Computed values

According to transition-state theory on HSE06-D3(BJ)//r2SCAN+rVV10, the reaction [C4H9S]* + Ru(tmm)(CO)3 → [C4H9S]Ru(tmm)(CO)2* + CO (Ru(tmm)(CO)3 = tricarbonyl(trimethylenemethane)ruthenium) at a full inhibitor layer of butanethiol (bound by BuSH → C4H9S* + H*; 0.8 per nm²) on clean, unfunctionalized surface of amorphous HfO2 (at a gas pressure of 10 Pa, in a 1.19 nm² simulation cell) (remark: not checked against measurements; an unconfirmed saddle; one patch of a glass that a learned potential made; with estimated vibrations) has an Arrhenius activation energy of the reaction from the adsorbed state at 250 °C of 1.83 eV, a log10[k(250 °C)/s⁻¹] for the adsorbed precursor state reacting of -4.5, a log kb (base 10, backward reaction, s⁻¹) at 250 °C of 2.3 and a log10 of the reaction probability at 250 °C of -10.1. At the transition-state theory on ωB97M-V//r2SCAN+rVV10 level, the reaction O-[C10H23Si]* + Hf(NMe2)4 → O-Hf(NMe2)3* + [C10H23Si]NMe2 (Hf(NMe2)4 = tetrakis(dimethylamido)hafnium) at a full inhibitor layer of (dimethylamino)dimethyl(octyl)silane (bound by SiMe2(nOct)(NMe2) + H* → SiC10H23* + C2H7N; 2.8 per nm²), less one molecule per cell, on a-SiO2 (4.1 OH/nm²) (at a gas pressure of 10 Pa, in a 1.45 nm² simulation cell) (remark: not checked against measurements; a higher saddle may lie on the way; an unconfirmed saddle; one patch of a glass that a learned potential made; other bonds change too; the reference layer relaxed to a lower form; the separated products may be too high; the slab has a lower form; with estimated vibrations) shows a log₁₀ of the net reaction rate per surface site (s⁻¹) at 150 °C, side reactions ignored of -24.7, a log₁₀ of the net reaction rate per surface site (s⁻¹) at 250 °C, side reactions ignored of -21.2 and a log₁₀ of the net reaction rate per surface site (s⁻¹) at 350 °C, side reactions ignored of -18.8. According to transition-state theory on r2SCAN+rVV10, the reaction C2H5S2* → C2H4 + HS* + S* at a full inhibitor layer of 1,2-ethanedithiol (bound by ethanedithiol → C2H5S2* + ½ H2; 3.4 per nm²) on clean (100) surface of TiN (surface cell area 1.78 nm²) (remark: this method missed its lab check on layers' densities and losses; a structure isn't fully relaxed; the reference surface relaxed to a lower form; with estimated vibrations) has a forward activation energy from the Arrhenius equation at 250 °C of 1.66 eV, a log10(A/s⁻¹) for the forward reaction at 250 °C of 14.6, a decadic logarithm of the rate constant for the forward step in s⁻¹ at 250 °C of -1.4 and a log10 of the forward turnover frequency in s⁻¹ at 250 °C, neglecting the reverse reaction of -1.4. According to transition-state theory on optB88-vdW//r2SCAN+rVV10, the reaction Ru(tmm)(CO)3 → Ru(tmm)(CO)2* + CO* (Ru(tmm)(CO)3 = tricarbonyl(trimethylenemethane)ruthenium) at a full inhibitor layer of aniline (bound by aniline → C6H6N* + ½ H2; 3.9 per nm²) on pristine Cu(100) (at a gas pressure of 10 Pa, in a 1.01 nm² simulation cell) (remark: not checked against measurements; a surface atom is drawn up, over an unknown barrier; from a constrained structure, not a true saddle; with estimated vibrations) has an Arrhenius activation energy of the reaction from the adsorbed state at 250 °C of 2.28 eV, a log10[k(250 °C)/s⁻¹] for the adsorbed precursor state reacting of -9.2, a log kb (base 10, backward reaction, s⁻¹) at 250 °C of 11.8 and a log10 of the forward turnover frequency in s⁻¹ at 250 °C, neglecting the reverse reaction of -16.2. According to transition-state theory on r2SCAN+rVV10, the reaction [C4H10O3P]H* + MoF6 → [C4H10O3P]MoF5* + HF at a full inhibitor layer of butylphosphonic acid (bound by BuPO3H2 → PC4H10O3* + ½ H2; 5.4 per nm²) on pristine W(110) (at a gas pressure of 10 Pa, in a 1.48 nm² simulation cell) (remark: not checked against measurements; an unconfirmed saddle; each molecule is taken to wait as the bound ion; its electronic state is in doubt; the adsorbed precursor is ionized, so this holds only at about one per cell; with estimated vibrations) has an Arrhenius activation energy of the reaction from the adsorbed state at 400 °C of 1.00 eV, a log10 of the first-order pre-exponential factor for reaction of the adsorbed species in s⁻¹ at 400 °C of 12.0 and a log10[k(400 °C)/s⁻¹] for the adsorbed precursor state reacting of 4.5. According to r2SCAN+rVV10, the reaction HfCp2Me2 → C12H15Hf* + H* (by C-H scission; HfCp2Me2 = bis(cyclopentadienyl)dimethylhafnium) at a full inhibitor layer of 3-hexyne (bound by hexyne → C6H9* + ½ H2; 3.2 per nm²), less one molecule per cell, on bare Ru(0001) (1.57 nm² cell) has a C–H distance between the reacting atoms in the transition state of 1.59 Å, a H–Ru distance between the reacting atoms in the transition state of 1.69 Å and a C–Ru distance between the reacting atoms in the transition state of 2.15 Å.